Q: What does PET-MAD-S 1.6 (machine-learned potential) give for monoclinic La1 S2 Te2 Tl2 Y1 in P2/m (remark: doubtful: the cell and its end members may not have kept one structure)?
A: The energy of mixing from LaYTl2S4 and LaYTl2Te4 in the P2/m structure is 66.39 meV/atom.